First-principles data

1. Ba3CaRu2O9 (P-3m1), at 300 K: r2SCAN frequency ω at which the normalized cumulative κL reaches 50% 58 cm-1, frequency ω at which the normalized cumulative κL reaches 90% 220 cm-1
2. AlInZnTe2Se2 (#1), 600 K: r2SCAN+rVV10 frequency ω at which the normalized cumulative κL reaches 50% 32 cm-1, frequency ω at which the normalized cumulative κL reaches 90% 66 cm-1
3. BiP3O9 (#14), 300 K: r2SCAN frequency ω at which the normalized cumulative κL reaches 50% 45 cm-1, frequency ω at which the normalized cumulative κL reaches 90% 254 cm-1
4. In2CuAsTe2 (#119), 300 K: r2SCAN+rVV10 frequency ω at which the normalized cumulative κL reaches 50% 34 cm-1, frequency ω at which the normalized cumulative κL reaches 90% 72 cm-1
5. ZnBa2Ge2OS6 (#113), 600 K: r2SCAN frequency ω at which the normalized cumulative κL reaches 50% 31 cm-1, frequency ω at which the normalized cumulative κL reaches 90% 81 cm-1
6. FeAsP (Pmn21), at 300 K: r2SCAN frequency ω at which the normalized cumulative κL reaches 50% 131 cm-1, frequency ω at which the normalized cumulative κL reaches 90% 267 cm-1
7. Ca2AlGeP (P21/m), at 600 K: r2SCAN frequency ω at which the normalized cumulative κL reaches 50% 51 cm-1, frequency ω at which the normalized cumulative κL reaches 90% 183 cm-1
8. Ca3Al2(SeO3)6 (R-3c), at 300 K: r2SCAN frequency ω at which the normalized cumulative κL reaches 50% 51 cm-1, frequency ω at which the normalized cumulative κL reaches 90% 97 cm-1
9. sillenite Bi12SiO20, 300 K: r2SCAN frequency ω at which the normalized cumulative κL reaches 50% 30 cm-1, frequency ω at which the normalized cumulative κL reaches 90% 263 cm-1
10. ZrCr2S4 (#12), 300 K: r2SCAN frequency ω at which the normalized cumulative κL reaches 50% 65 cm-1, frequency ω at which the normalized cumulative κL reaches 90% 149 cm-1
11. SnMg2O4 (#55), 600 K: r2SCAN frequency ω at which the normalized cumulative κL reaches 50% 99 cm-1, frequency ω at which the normalized cumulative κL reaches 90% 339 cm-1
12. SnNi2Ti2Sb (#122), 600 K: r2SCAN frequency ω at which the normalized cumulative κL reaches 50% 73 cm-1, frequency ω at which the normalized cumulative κL reaches 90% 134 cm-1
13. RhInZnO4 (#74), 600 K: r2SCAN frequency ω at which the normalized cumulative κL reaches 50% 57 cm-1, frequency ω at which the normalized cumulative κL reaches 90% 180 cm-1
14. Ca5P8 (C2/m), at 300 K: r2SCAN frequency ω at which the normalized cumulative κL reaches 50% 72 cm-1, frequency ω at which the normalized cumulative κL reaches 90% 181 cm-1
15. NbAg3Te4 (#215), 600 K: r2SCAN+rVV10 frequency ω at which the normalized cumulative κL reaches 50% 17 cm-1, frequency ω at which the normalized cumulative κL reaches 90% 46 cm-1
16. Mn3SiO4F2 (#62), 600 K: r2SCAN+U frequency ω at which the normalized cumulative κL reaches 50% 65 cm-1, frequency ω at which the normalized cumulative κL reaches 90% 211 cm-1
17. Y2SrO4 (#227), 300 K: r2SCAN frequency ω at which the normalized cumulative κL reaches 50% 58 cm-1, frequency ω at which the normalized cumulative κL reaches 90% 152 cm-1
18. SnCa5Se6 (#12), 600 K: r2SCAN+rVV10 frequency ω at which the normalized cumulative κL reaches 50% 47 cm-1, frequency ω at which the normalized cumulative κL reaches 90% 132 cm-1
19. TiCa3Sr3S8 (#166), 300 K: r2SCAN+rVV10 frequency ω at which the normalized cumulative κL reaches 50% 49 cm-1, frequency ω at which the normalized cumulative κL reaches 90% 126 cm-1
20. VMgO3 (#63), 300 K: r2SCAN+U frequency ω at which the normalized cumulative κL reaches 50% 72 cm-1, frequency ω at which the normalized cumulative κL reaches 90% 350 cm-1
21. Pd2B (Pnnm), at 600 K: r2SCAN frequency ω at which the normalized cumulative κL reaches 50% 71 cm-1, frequency ω at which the normalized cumulative κL reaches 90% 171 cm-1
22. BiScO3 (C2/c), at 300 K: r2SCAN frequency ω at which the normalized cumulative κL reaches 50% 50 cm-1, frequency ω at which the normalized cumulative κL reaches 90% 259 cm-1
23. AgNiGaF6 (P-31c), at 300 K: r2SCAN+U frequency ω at which the normalized cumulative κL reaches 50% 52 cm-1, frequency ω at which the normalized cumulative κL reaches 90% 226 cm-1
24. Sn2Zn2SbAs3 (#5), 300 K: r2SCAN+rVV10 frequency ω at which the normalized cumulative κL reaches 50% 37 cm-1, frequency ω at which the normalized cumulative κL reaches 90% 90 cm-1